1. Ti2AlN in P63/mmc, V migration by the interstitial mechanism: optB86b-vdW on r²SCAN geometries local magnetic moment on V in the most stable configuration 0 Bohr magnetons